DFT results

At the mBJ level, YGe2TaO6 (space group Fm-3m, #225) (constrained to the ScGe2TaO6 lattice) shows an effective mass of electrons of 0.34 m0.

At the DFT (PBEsol) level, CaCsIBr2 (space group P4/mmm, #123) shows an effective mass of electrons of 0.31 m0.

According to DFT (PBE), SnTi2Sr2BaO9 (space group P3m1, #156) (+2% equibiaxial strain in (11-20)) (remark: doubtful) has an effective mass of electrons of 1.39 m0.

According to DFT (PBEsol), TiZrBa2O6 (space group P4/mmm, #123) (-1.2% equibiaxial strain in (001)) has an effective mass of electrons of 0.57 m0.

At the AM05 level, AlGa3P2Sb2 (space group Pmm2, #25) (remark: doubtful: the gap is so narrow that the bands may be inverted) shows an effective mass of electrons of 0.06 m0.

According to DFT (PBEsol), ZnSr2N2 (space group I4/mmm, #139) (-1% equibiaxial strain in (100)) (remark: doubtful) has an effective mass of electrons of 0.56 m0.

At the DFT (r2SCAN) level, Al3PAs2 (space group P3m1) shows an effective mass of electrons of 0.33 m0.

According to DFT (PBEsol), SiO2 (space group Cc, #9) (-3% [100] uniaxial strain) has an effective mass of electrons of 0.55 m0. Experiment gives SiO2 (amorphous) an electron mass of 0.5 m_e (film, tunnelling effective mass, thermally grown thin oxide, Fowler-Nordheim tunnelling).

According to rev-vdW-DF2+U, hexagonal perovskite NiRbCl3 (-2.25% equibiaxial strain in (0001)) (remark: doubtful) has an effective mass of electrons of 5.43 m0.

According to DFT (PBEsol), SnSi5Ge6 (space group C2, #5) (+2% [010] uniaxial strain) has an effective mass of electrons of 0.26 m0.

At the PBE+D3(BJ) level, ZnSnO2 (space group P4mm) (remark: doubtful) shows an effective mass of electrons of 0.32 m0.

According to rev-vdW-DF2, PdPtSe2S2 (space group P-1, #2) (remark: doubtful: the gap is so narrow that the bands may be inverted) has an effective mass of electrons of 0.67 m0.

According to DFT-LDA, Al2In3P5 (space group R3m, #160) (-1.2% equibiaxial strain in (0001)) has an effective mass of electrons of 0.11 m0.

At the DFT (PBE) level, TiSnO3 (space group Imma, #74) (remark: doubtful) shows an effective mass of electrons of 0.88 m0.

According to DFT (PBE), TiHfO4 (space group P21/m, #11) has an effective mass of electrons of 1.82 m0.

According to DFT (r2SCAN), NbTaAg2O6 (space group R3, #146) (+0.8% equibiaxial strain in (11-20)) has an effective mass of electrons of 0.72 m0.